Relaxed structures from a DFT study of interstitial H near the interface of Al2O3 on Al0.25Ga0.75N(0001)

They can include metastable forms and reference structures, such as a clean host or a free molecule. Learned potentials proposed many of the starting structures, and made any amorphous part.

A periodic cell (Al71Ga56H5N75O79, net moment 1 μB), relaxed in HSE06:
286
Lattice="11.4785 0 0 -0.4415 11.47 0 -0.3357 -0.4538 23.5157" pbc="T T T"
N 3.485 0.888 0.018
N 5.57 3.18 0.052
N 2.523 4.003 0.12
N 10.946 4.798 0.123
N 7.836 5.496 0.084
N 0.795 10.094 0.066
N 0.351 1.686 0.206
N 8.718 2.399 0.162
N 4.702 6.294 0.215
N 6.914 8.595 0.192
N 6.529 0.166 0.324
N 1.728 7.085 0.286
N 10.033 7.845 0.329
N 3.941 9.332 0.256
N 9.109 10.924 0.33
Al 5.167 1.46 0.732
Ga 2.178 2.182 0.725
Ga 7.34 3.717 0.697
Ga 10.47 3.008 0.756
Ga 4.313 4.466 0.771
Ga 1.217 5.258 0.808
Ga 9.567 6.003 0.816
Ga 6.53 6.767 0.787
Ga 2.56 10.627 0.76
Ga 10.951 11.342 0.81
Al 8.277 0.719 0.886
Al 3.479 7.578 0.852
Ga 0.348 8.356 0.854
Ga 8.66 9.096 0.901
Al 5.658 9.838 0.865
N 5.163 1.395 2.677
N 2.146 2.172 2.702
N 10.508 2.972 2.71
N 7.39 3.728 2.694
N 4.308 4.493 2.731
N 6.515 6.801 2.741
N 3.391 7.564 2.739
N 2.544 10.671 2.722
N 8.234 0.684 2.764
N 1.233 5.305 2.761
N 9.605 6.016 2.769
N 0.385 8.31 2.796
N 8.717 9.093 2.818
N 5.652 9.893 2.751
N 10.941 11.373 2.753
Al 6.495 0.185 3.34
Al 3.435 0.933 3.337
Ga 5.63 3.196 3.322
Ga 2.542 3.978 3.346
Ga 3.86 9.37 3.349
Ga 0.359 1.7 3.355
Ga 8.728 2.477 3.355
Ga 10.943 4.749 3.382
Ga 7.824 5.505 3.36
Ga 4.745 6.286 3.354
Al 1.674 7.048 3.376
Ga 10.062 7.809 3.384
Ga 6.946 8.581 3.407
Ga 0.802 10.118 3.398
Ga 9.157 10.892 3.394
N 6.517 0.181 5.241
N 3.4 0.9 5.255
N 0.309 1.724 5.313
N 8.779 2.478 5.314
N 5.64 3.216 5.28
N 2.54 3.979 5.299
N 10.924 4.709 5.342
N 7.807 5.546 5.314
N 4.79 6.317 5.311
N 1.661 7.038 5.275
N 10.031 7.84 5.335
N 3.835 9.39 5.3
N 0.821 10.13 5.343
N 9.169 10.841 5.346
N 6.984 8.565 5.357
Ga 8.282 0.682 5.924
Ga 5.172 1.431 5.899
Ga 2.093 2.195 5.944
Al 10.501 2.96 5.945
Ga 7.411 3.735 5.916
Ga 4.316 4.509 5.89
Ga 1.22 5.256 5.949
Ga 9.601 6.028 5.921
Al 6.527 6.808 5.909
Ga 3.425 7.585 5.914
Ga 0.344 8.33 5.936
Al 8.731 9.088 5.931
Ga 5.628 9.871 5.913
Al 2.548 10.634 5.923
Ga 11.386 -0.078 5.961
N 4.27 4.499 7.83
N 6.533 6.81 7.797
N 8.753 9.102 7.827
N 2.567 10.611 7.824
N -0.058 -0.048 7.919
N 8.284 0.709 7.883
N 5.159 1.449 7.851
N 2.058 2.231 7.921
N 10.499 2.908 7.856
N 7.437 3.704 7.869
N 1.252 5.23 7.925
N 9.618 6.015 7.862
N 3.433 7.626 7.867
N 0.349 8.319 7.884
N 5.585 9.88 7.86
Ga 5.627 3.239 8.436
Ga 4.758 6.302 8.412
Ga 6.961 8.621 8.436
Ga 6.501 0.196 8.498
Ga 3.395 0.925 8.506
Al 0.33 1.693 8.54
Al 8.749 2.452 8.456
Al 2.572 3.973 8.476
Ga 10.908 4.722 8.502
Ga 7.841 5.527 8.464
Ga 1.68 7.057 8.505
Ga 10.058 7.797 8.502
Al 3.857 9.382 8.466
Ga 0.809 10.098 8.533
Ga 9.195 10.889 8.498
N 8.779 2.475 10.339
N 4.771 6.282 10.333
N 5.605 3.275 10.372
N 2.654 3.984 10.387
N 7.813 5.541 10.413
N 10.065 7.764 10.449
N 6.94 8.702 10.371
N 3.856 9.418 10.364
N 9.217 10.887 10.445
N 6.463 0.21 10.46
N 3.368 0.896 10.476
N 0.305 1.685 10.492
N 10.878 4.703 10.472
N 1.697 7.033 10.478
N 0.853 10.048 10.498
Ga 7.407 3.72 10.911
Ga 1.237 5.204 10.886
Ga 5.125 1.517 11.021
Al 10.46 2.937 11.038
Al 4.385 4.565 10.983
Ga 6.506 6.87 10.957
Ga 3.499 7.602 10.97
Ga 8.749 9.11 10.998
Al 5.596 9.912 10.984
Ga 8.284 0.693 11.052
Ga 2.086 2.234 11.062
Ga 0.343 8.259 11.14
Al 2.555 10.605 11.106
Ga -0.056 -0.18 11.18
Ga 9.541 6.015 11.165
H 8.322 0.721 12.592
O 7.338 3.37 12.743
O 4.741 4.764 12.75
O 1.164 4.994 12.715
O 6.608 7.35 12.722
O 5.339 9.911 12.725
O 4.741 2.024 12.84
O 3.889 7.484 12.771
O 9.076 8.959 12.819
O 10.409 2.982 12.864
O 2.596 10.792 12.902
O 1.879 2.432 12.985
O 9.014 6.115 12.999
O 0.245 7.878 13.043
O -0.235 10.73 12.986
Al 5.695 3.384 13.62
Al 8.166 7.645 13.555
Al 8.759 2.854 13.743
Al 0.515 3.569 13.664
Al 5.334 8.298 13.694
Al 4.006 6.046 13.796
Al 0.846 6.375 13.78
Al 4.17 10.74 13.827
Al 10.583 9.195 13.94
Al 3.328 2.16 13.976
Al 1.145 11.155 14.186
O 8.699 1.284 14.617
O -0.355 5.354 14.588
O 2.42 6.173 14.643
O 5.552 0.405 14.81
O 4.156 3.522 14.841
Al 9.344 5.707 14.785
O 6.976 8.564 14.751
O 5.113 6.783 14.918
O 4.252 9.312 14.86
O 3.109 0.686 14.987
O 9.033 3.958 15.044
O 9.612 7.606 14.979
O 0.451 0.803 15.065
O 6.703 2.915 15.073
O 0.756 9.651 15.121
O 9.489 10.204 15.104
Al 10.178 0.455 15.254
Al 7.052 1.092 15.429
O 0.85 3.354 15.398
O 7.534 5.859 15.501
Al 8.015 9.56 15.819
Al 6.525 7.239 16.015
Al 7.508 4.147 16.169
Al 4.52 0.755 16.348
Al -0.109 4.745 16.323
Al 2.367 6.352 16.413
O 7.278 11.022 16.397
Al 4.034 9.037 16.548
Al 0.556 1.934 16.556
Al 4.348 3.853 16.581
O 2.523 8.104 16.726
O 10.316 1.292 16.775
O 9.76 5.699 16.805
Al 0.997 9.112 16.771
O 0.751 6.146 16.859
Al 9.66 7.48 16.893
O 6.155 1.338 17.028
O 8.014 8.206 16.966
O 3.815 2.261 17.133
O 5.929 4.393 17.22
O 5.317 7.968 17.218
O 3.272 5.113 17.285
O 10.817 8.781 17.3
O 3.952 10.665 17.295
O -0.201 3.417 17.55
O 8.495 3.712 17.656
Al 7.165 0.288 17.922
Al 9.613 2.391 17.947
O 1.511 1.33 18.002
H 7.29 6.418 18.114
O 1.567 9.806 18.364
Al 9.074 5.254 18.54
O 8.489 1.107 18.642
Al 3.254 2.233 18.809
O 9.728 7.124 18.857
Al 5.066 7.585 18.935
Al 5.88 4.535 19.038
Al 10.275 9.211 18.972
Al 1.517 -0.085 19.103
O 5.899 10.713 19.085
O 2.1 3.596 19.217
Al 2.924 5.223 19.244
O 8.679 10.022 19.228
Al 4.078 10.57 19.211
O -0.638 10.927 19.181
Al 0.269 3.373 19.335
O 4.65 5.919 19.296
O 3.739 8.73 19.264
O 1.679 6.565 19.357
O 3.392 0.526 19.473
O 10.55 2.069 19.479
O 4.778 3.194 19.533
O 10.633 4.85 19.49
Al 1.94 8.368 19.528
Al 9.841 0.397 19.565
O 7.527 5.067 19.609
Al -0.191 6.576 19.694
Al 7.1 9.616 19.734
O 6.481 8.025 19.815
O 0.113 8.432 19.958
O 1.577 -0.347 21.02
O 6.704 2.008 21.233
O 0.537 3.537 21.218
O 3.037 5.043 21.174
O 3.975 10.529 21.19
O 9.28 0.529 21.292
O 2.041 8.587 21.347
O 3.396 2.204 21.432
Al 5.213 2.859 21.422
O 5.776 4.679 21.446
Al 3.175 0.375 21.548
O 8.926 3.764 21.496
O 10.8 6.287 21.458
O 7.224 9.676 21.504
Al 7.573 5.035 21.553
O 8.001 6.837 21.61
O 4.812 7.556 21.605
O 10.012 9.193 21.629
Al 0.466 9.517 21.629
Al 2.231 3.559 21.75
Al 10.581 4.466 21.721
Al 8.32 2.037 21.782
Al 6.612 7.992 21.762
Al 4.455 5.813 21.864
Al 3.661 8.922 21.904
Al 9.613 7.457 22.018
Al 8.739 10.395 22.026
H 0.008 1.21 22.702
H 6.222 -0.308 22.816
H 1.364 6.655 22.783

A periodic cell (Al71Ga56H5N75O79, charge -1), relaxed in HSE06:
286
Lattice="11.4785 0 0 -0.4415 11.47 0 -0.3357 -0.4538 23.5157" pbc="T T T"
N 3.492 0.893 0.013
N 5.576 3.179 0.072
N 2.53 3.998 0.123
N 10.954 4.795 0.123
N 7.846 5.495 0.095
N 0.801 10.09 0.063
N 0.356 1.684 0.21
N 8.723 2.398 0.171
N 4.703 6.292 0.226
N 6.924 8.596 0.201
N 6.533 0.164 0.331
N 1.734 7.084 0.291
N 10.04 7.844 0.336
N 3.944 9.336 0.258
N 9.116 10.923 0.332
Al 5.172 1.461 0.731
Ga 2.185 2.18 0.723
Ga 7.344 3.72 0.697
Ga 10.475 3.009 0.755
Ga 4.321 4.467 0.772
Ga 1.224 5.255 0.805
Ga 9.573 6 0.814
Ga 6.535 6.766 0.781
Ga 2.566 10.628 0.75
Ga 10.956 11.338 0.805
Al 8.282 0.717 0.887
Al 3.486 7.58 0.851
Ga 0.354 8.355 0.852
Ga 8.665 9.095 0.901
Al 5.663 9.835 0.863
N 5.165 1.391 2.683
N 2.149 2.17 2.705
N 10.512 2.97 2.713
N 7.394 3.726 2.703
N 4.309 4.491 2.739
N 6.518 6.799 2.745
N 3.392 7.564 2.743
N 2.545 10.671 2.721
N 8.237 0.681 2.768
N 1.236 5.303 2.764
N 9.61 6.014 2.774
N 0.389 8.308 2.799
N 8.721 9.091 2.822
N 5.655 9.891 2.755
N 10.944 11.371 2.754
Al 6.497 0.182 3.341
Al 3.437 0.931 3.337
Ga 5.632 3.194 3.321
Ga 2.544 3.976 3.347
Ga 3.862 9.369 3.347
Ga 0.361 1.697 3.354
Ga 8.731 2.475 3.356
Ga 10.946 4.747 3.383
Ga 7.827 5.504 3.359
Ga 4.747 6.285 3.353
Al 1.677 7.046 3.377
Ga 10.065 7.807 3.384
Ga 6.948 8.578 3.406
Ga 0.805 10.117 3.397
Ga 9.16 10.888 3.394
N 6.517 0.177 5.245
N 3.398 0.896 5.258
N 0.307 1.72 5.315
N 8.779 2.474 5.318
N 5.639 3.214 5.284
N 2.538 3.976 5.302
N 10.923 4.706 5.346
N 7.807 5.544 5.317
N 4.79 6.315 5.314
N 1.66 7.035 5.278
N 10.031 7.838 5.338
N 3.835 9.387 5.302
N 0.821 10.126 5.346
N 9.169 10.837 5.349
N 6.984 8.561 5.36
Ga 8.282 0.678 5.926
Ga 5.171 1.428 5.899
Ga 2.091 2.192 5.945
Al 10.5 2.957 5.947
Ga 7.411 3.733 5.917
Ga 4.315 4.507 5.891
Ga 9.6 6.026 5.924
Al 6.525 6.805 5.912
Ga 3.425 7.582 5.918
Ga 0.343 8.326 5.94
Al 8.73 9.084 5.934
Ga 5.628 9.866 5.916
Al 2.547 10.63 5.926
Ga 11.384 -0.082 5.964
Ga 1.218 5.254 5.954
N 5.156 1.445 7.85
N 4.264 4.497 7.832
N 6.528 6.806 7.801
N 8.749 9.095 7.831
N 2.564 10.604 7.827
N -0.063 -0.053 7.922
N 8.281 0.701 7.885
N 2.051 2.228 7.923
N 10.495 2.904 7.858
N 7.434 3.701 7.871
N 1.247 5.228 7.93
N 9.615 6.012 7.866
N 3.43 7.622 7.872
N 0.346 8.314 7.889
N 5.582 9.872 7.864
Ga 5.621 3.237 8.436
Ga 4.755 6.298 8.423
Ga 6.958 8.614 8.448
Ga 6.496 0.189 8.5
Ga 3.39 0.922 8.505
Al 0.324 1.688 8.546
Al 8.745 2.446 8.457
Al 2.568 3.971 8.482
Ga 10.902 4.718 8.509
Ga 7.838 5.526 8.471
Ga 1.679 7.054 8.516
Ga 10.055 7.793 8.514
Al 3.854 9.376 8.475
Ga 0.804 10.093 8.538
Ga 9.19 10.88 8.508
N 8.772 2.466 10.336
N 4.765 6.277 10.342
N 5.597 3.273 10.369
N 2.648 3.981 10.391
N 7.808 5.54 10.417
N 6.934 8.691 10.382
N 3.851 9.411 10.372
N 6.452 0.201 10.457
N 3.358 0.894 10.468
N 0.293 1.678 10.494
N 10.87 4.697 10.476
N 1.696 7.03 10.488
N 10.061 7.76 10.459
N 0.845 10.043 10.5
N 9.207 10.873 10.454
Ga 7.402 3.717 10.904
Ga 1.229 5.2 10.895
Ga 5.116 1.513 11.013
Al 10.448 2.931 11.049
Al 4.378 4.561 10.996
Ga 6.498 6.863 10.983
Ga 3.499 7.596 10.999
Ga 8.74 9.097 11.027
Al 5.593 9.902 10.998
Ga 8.274 0.685 11.055
Ga 2.073 2.231 11.064
Al 2.546 10.605 11.102
Ga -0.067 -0.191 11.192
Ga 9.535 6.012 11.186
Ga 0.339 8.255 11.157
H 8.294 0.701 12.591
O 7.328 3.369 12.725
O 1.145 4.989 12.718
O 6.587 7.326 12.748
O 5.351 9.903 12.735
O 4.723 2.02 12.821
O 4.735 4.759 12.763
O 3.9 7.475 12.794
O 9.048 8.925 12.842
O 10.386 2.978 12.868
O 2.583 10.806 12.889
O 1.857 2.433 12.978
O 9.012 6.104 13.01
O -0.251 10.707 12.99
O 0.244 7.869 13.05
Al 5.686 3.37 13.614
Al 8.13 7.615 13.611
Al 0.485 3.572 13.677
Al 8.724 2.849 13.763
Al 4.02 6.046 13.83
Al 0.842 6.367 13.792
Al 5.345 8.288 13.764
Al 4.162 10.741 13.802
Al 3.307 2.15 13.961
Al 10.553 9.166 13.968
Al 1.121 11.15 14.196
O 8.686 1.261 14.598
O -0.358 5.336 14.593
O 2.416 6.16 14.644
O 5.522 0.412 14.797
O 4.155 3.482 14.837
Al 9.341 5.697 14.8
O 6.965 8.538 14.787
O 4.186 9.325 14.824
O 3.073 0.696 14.981
O 6.741 2.895 15.025
O 5.093 6.769 14.996
O 9.645 7.599 14.986
O 0.421 0.796 15.064
O 9.051 3.942 15.061
O 0.742 9.653 15.138
O 9.466 10.194 15.117
Al 10.151 0.445 15.263
Al 7.036 1.076 15.417
O 0.843 3.342 15.404
O 7.555 5.863 15.461
Al 7.984 9.554 15.842
Al 7.501 4.147 16.155
Al 6.524 7.186 16.208
Al 4.484 0.781 16.342
Al -0.113 4.742 16.336
Al 2.374 6.364 16.413
O 7.266 11.038 16.396
Al 3.972 9.122 16.518
Al 0.537 1.924 16.562
Al 4.314 3.832 16.575
O 2.505 8.117 16.72
O 10.287 1.305 16.772
O 9.759 5.707 16.828
Al 0.99 9.121 16.792
O 0.757 6.142 16.851
Al 9.672 7.49 16.899
O 6.13 1.344 17.006
O 8.061 8.235 16.997
O 3.771 2.259 17.155
O 5.919 4.257 17.162
O 5.327 8.265 17.159
O 3.283 5.123 17.282
O 10.825 8.78 17.331
O 3.878 10.723 17.288
O -0.204 3.419 17.56
O 8.488 3.73 17.66
H 6.478 6.43 17.79
Al 7.14 0.309 17.918
O 1.463 1.311 18.004
Al 9.595 2.401 17.955
O 1.581 9.806 18.385
O 8.472 1.112 18.645
Al 9.062 5.267 18.568
Al 5.213 7.528 18.765
Al 3.318 2.258 18.865
Al 5.909 4.626 18.936
O 9.731 7.122 18.888
Al 10.26 9.197 19.002
Al 1.51 -0.083 19.108
O 5.878 10.742 19.083
O 2.116 3.593 19.23
Al 4.062 10.534 19.193
O -0.645 10.916 19.203
Al 0.277 3.357 19.336
Al 2.933 5.232 19.259
O 4.627 5.934 19.321
O 3.78 8.688 19.252
O 8.668 10.034 19.262
O 1.672 6.555 19.359
O 3.395 0.533 19.488
O 10.536 2.069 19.482
O 4.819 3.243 19.524
O 10.637 4.842 19.516
Al 1.985 8.351 19.526
Al 9.83 0.393 19.565
O 7.537 5.065 19.626
Al -0.182 6.577 19.709
Al 7.072 9.645 19.749
O 6.469 8.057 19.845
O 0.127 8.432 19.973
O 1.583 -0.347 21.028
O 6.708 2.003 21.25
O 0.543 3.516 21.224
O 3.03 5.05 21.195
O 3.977 10.522 21.188
O 9.285 0.535 21.301
O 3.419 2.216 21.413
Al 5.236 2.892 21.388
O 2.054 8.576 21.351
Al 3.191 0.375 21.528
O 8.933 3.758 21.511
O 5.78 4.686 21.497
Al 7.574 5.033 21.522
O 10.811 6.286 21.474
O 7.211 9.698 21.525
O 8.004 6.838 21.621
O 10.01 9.188 21.631
Al 0.478 9.507 21.614
Al 2.239 3.557 21.749
Al 10.587 4.461 21.707
O 4.826 7.555 21.657
Al 6.61 7.997 21.748
Al 8.326 2.039 21.788
Al 4.46 5.821 21.86
Al 3.678 8.913 21.892
Al 9.614 7.453 22.021
Al 8.74 10.394 22.022
H 0.013 1.209 22.706
H 6.229 -0.311 22.823
H 1.371 6.654 22.788

A periodic cell (Al71Ga56H5N75O79, charge -1), relaxed in HSE06:
286
Lattice="11.4785 0 0 -0.4415 11.47 0 -0.3357 -0.4538 23.5157" pbc="T T T"
N 3.488 0.896 0.029
N 5.588 3.167 0.064
N 2.535 4.008 0.119
N 10.953 4.803 0.103
N 7.86 5.496 0.084
N 0.813 10.119 0.094
N 0.357 1.695 0.211
N 8.723 2.402 0.156
N 4.727 6.291 0.162
N 6.931 8.6 0.199
N 6.535 0.168 0.325
N 1.745 7.094 0.283
N 10.08 7.862 0.346
N 3.941 9.349 0.264
N 9.116 10.928 0.335
Al 5.177 1.462 0.735
Ga 2.185 2.195 0.724
Ga 10.472 3.02 0.74
Ga 7.353 3.726 0.682
Ga 4.337 4.48 0.734
Ga 6.541 6.77 0.74
Ga 1.225 5.265 0.789
Ga 9.582 6.014 0.794
Al 3.51 7.569 0.812
Al 5.675 9.835 0.847
Ga 2.572 10.64 0.781
Ga 10.952 11.354 0.815
Al 8.281 0.723 0.88
Ga 0.384 8.371 0.871
Ga 8.671 9.093 0.887
N 5.169 1.396 2.685
N 2.153 2.178 2.706
N 10.515 2.979 2.704
N 7.401 3.732 2.694
N 4.317 4.498 2.716
N 6.525 6.803 2.729
N 3.406 7.563 2.719
N 5.662 9.896 2.746
N 2.554 10.678 2.741
N 8.241 0.689 2.764
N 1.24 5.31 2.753
N 9.617 6.022 2.761
N 0.405 8.318 2.812
N 8.73 9.095 2.816
N 10.947 11.381 2.762
Al 6.501 0.186 3.335
Al 3.443 0.941 3.341
Ga 8.735 2.483 3.348
Ga 5.638 3.202 3.307
Ga 2.554 3.987 3.332
Ga 7.832 5.513 3.342
Ga 4.76 6.289 3.335
Ga 3.873 9.366 3.336
Ga 0.364 1.71 3.351
Ga 10.951 4.756 3.371
Al 1.693 7.05 3.366
Ga 10.073 7.813 3.374
Ga 6.955 8.579 3.388
Ga 0.81 10.128 3.403
Ga 9.161 10.893 3.388
N 6.522 0.183 5.241
N 3.405 0.904 5.261
N 0.313 1.729 5.315
N 8.784 2.481 5.314
N 5.645 3.22 5.276
N 2.546 3.983 5.294
N 10.929 4.712 5.339
N 7.814 5.55 5.308
N 4.796 6.319 5.305
N 1.67 7.039 5.272
N 10.038 7.843 5.333
N 3.841 9.39 5.296
N 9.173 10.844 5.348
N 6.99 8.567 5.351
N 0.826 10.135 5.351
Ga 8.286 0.685 5.92
Ga 5.178 1.436 5.895
Ga 2.097 2.2 5.94
Al 10.505 2.964 5.942
Ga 7.415 3.74 5.907
Ga 4.322 4.513 5.882
Ga 1.225 5.258 5.942
Ga 9.605 6.031 5.913
Al 6.532 6.811 5.899
Ga 3.434 7.586 5.908
Ga 0.35 8.331 5.929
Al 8.735 9.089 5.923
Ga 5.634 9.871 5.905
Al 2.555 10.636 5.92
Ga 11.389 -0.074 5.958
N 4.271 4.501 7.828
N 6.534 6.812 7.793
N 8.753 9.102 7.825
N 2.57 10.612 7.825
N -0.057 -0.045 7.92
N 8.284 0.71 7.884
N 5.161 1.45 7.851
N 2.059 2.233 7.923
N 10.499 2.91 7.857
N 7.438 3.706 7.866
N 1.252 5.231 7.924
N 9.619 6.016 7.86
N 3.435 7.627 7.865
N 0.35 8.319 7.882
N 5.587 9.881 7.858
Ga 5.628 3.24 8.434
Ga 4.76 6.303 8.409
Ga 6.961 8.623 8.435
Ga 6.5 0.195 8.5
Ga 3.397 0.927 8.507
Al 0.331 1.696 8.54
Al 8.748 2.455 8.454
Al 2.574 3.975 8.475
Ga 10.908 4.724 8.5
Ga 7.841 5.528 8.463
Ga 1.682 7.058 8.501
Ga 10.059 7.797 8.499
Al 3.859 9.382 8.465
Ga 0.81 10.098 8.529
Ga 9.195 10.89 8.494
N 8.775 2.476 10.339
N 4.769 6.283 10.331
N 5.602 3.274 10.372
N 2.652 3.985 10.388
N 7.809 5.542 10.414
N 10.061 7.763 10.449
N 6.936 8.704 10.372
N 3.855 9.415 10.363
N 9.214 10.886 10.442
N 6.458 0.209 10.465
N 3.366 0.896 10.48
N 0.303 1.688 10.493
N 10.874 4.704 10.473
N 1.695 7.034 10.476
N 0.849 10.047 10.494
Ga 7.402 3.72 10.916
Ga 1.234 5.206 10.887
Ga 5.121 1.519 11.03
Al 10.455 2.938 11.041
Al 4.384 4.566 10.985
Ga 6.502 6.872 10.961
Ga 3.496 7.6 10.974
Ga 8.746 9.109 10.999
Al 5.59 9.911 10.996
Ga 8.281 0.692 11.051
Ga 2.084 2.236 11.069
Ga 0.339 8.258 11.141
Al 2.552 10.601 11.105
Ga -0.06 -0.181 11.176
Ga 9.535 6.015 11.174
H 8.325 0.717 12.59
O 7.33 3.365 12.748
O 4.74 4.767 12.747
O 1.157 4.999 12.715
O 6.599 7.356 12.724
O 5.317 9.909 12.735
O 4.733 2.032 12.846
O 3.875 7.478 12.777
O 9.068 8.954 12.819
O 10.398 2.983 12.865
O 2.582 10.767 12.897
O 1.876 2.441 12.99
O 8.996 6.108 13.006
O 0.234 7.872 13.042
O -0.248 10.729 12.979
Al 5.69 3.388 13.636
Al 8.157 7.645 13.565
Al 0.5 3.579 13.668
Al 5.32 8.296 13.709
Al 8.748 2.849 13.753
Al 3.994 6.036 13.805
Al 0.837 6.374 13.789
Al 10.574 9.192 13.945
Al 4.146 10.735 13.851
Al 3.325 2.172 13.99
Al 1.135 11.149 14.178
O 8.691 1.274 14.615
O -0.369 5.347 14.584
O 2.409 6.165 14.652
O 5.556 0.401 14.812
O 4.158 3.546 14.844
Al 9.324 5.7 14.806
O 6.965 8.558 14.759
O 5.105 6.781 14.915
O 4.247 9.307 14.888
O 3.115 0.664 14.958
O 9.588 7.6 14.981
O 0.443 0.796 15.064
O 6.696 2.908 15.089
O 9.017 3.951 15.052
O 0.734 9.643 15.106
O 9.475 10.196 15.105
Al 10.168 0.447 15.258
Al 7.054 1.079 15.445
O 0.835 3.353 15.396
O 7.511 5.847 15.537
Al 8.014 9.534 15.841
Al 6.504 7.235 16.031
Al 7.493 4.138 16.207
Al 4.531 0.747 16.35
Al -0.128 4.742 16.329
Al 2.358 6.346 16.43
O 7.285 11.006 16.409
Al 0.541 1.94 16.552
Al 4.368 3.862 16.604
Al 4.026 9.02 16.588
O 2.497 8.103 16.712
O 10.305 1.303 16.767
O 9.744 5.679 16.792
Al 0.976 9.109 16.76
O 0.737 6.141 16.861
Al 9.642 7.458 16.916
O 6.162 1.319 17.043
O 7.986 8.166 16.977
O 3.798 2.252 17.077
O 5.296 7.922 17.248
O 5.938 4.398 17.264
O 3.281 5.119 17.294
O 10.786 8.786 17.274
O 3.956 10.669 17.292
O -0.206 3.42 17.559
O 8.497 3.706 17.679
Al 7.17 0.263 17.942
O 1.504 1.342 17.98
Al 9.613 2.388 17.961
O 1.533 9.818 18.338
O 8.493 1.098 18.646
Al 9.066 5.256 18.578
Al 3.237 2.223 18.759
O 9.736 7.082 18.822
Al 5.038 7.585 19
Al 10.282 9.232 18.95
Al 1.514 -0.069 19.087
Al 5.881 4.497 19.132
O 5.905 10.674 19.091
O 2.099 3.596 19.206
O 3.704 8.761 19.196
O 8.68 10.008 19.232
Al 4.075 10.582 19.214
O -0.643 10.942 19.158
Al 0.276 3.368 19.347
Al 2.929 5.221 19.28
O 4.654 5.902 19.343
O 3.362 0.523 19.438
O 4.758 3.095 19.449
O 1.692 6.573 19.355
O 10.555 2.064 19.485
O 10.628 4.837 19.524
Al 1.919 8.386 19.52
Al 9.838 0.394 19.582
O 7.521 5.154 19.567
Al -0.177 6.574 19.686
O 6.508 7.97 19.802
Al 7.108 9.568 19.756
O 0.09 8.422 19.913
O 1.543 -0.286 21.023
O 6.681 1.818 21.233
O 0.555 3.536 21.22
O 3.097 5.04 21.174
O 3.943 10.571 21.179
O 9.284 0.521 21.3
O 5.792 4.441 21.272
O 1.993 8.666 21.331
O 3.398 2.193 21.436
Al 5.22 2.738 21.359
O 8.891 3.771 21.476
Al 7.54 5.14 21.521
O -0.558 6.294 21.468
O 8.223 6.89 21.539
O 4.665 7.667 21.48
O 7.243 9.613 21.513
Al 3.15 0.393 21.557
Al 2.259 3.581 21.746
Al 10.571 4.472 21.685
Al 6.628 7.862 21.742
O 10.079 9.249 21.653
Al 0.461 9.589 21.655
Al 8.296 2.035 21.77
Al 4.614 5.842 21.765
Al 3.615 8.977 21.911
H 6.237 6.302 22.039
Al 9.751 7.489 22.029
Al 8.73 10.381 22.027
H 0.016 1.216 22.707
H 6.233 -0.287 22.816
H 1.358 6.659 22.78
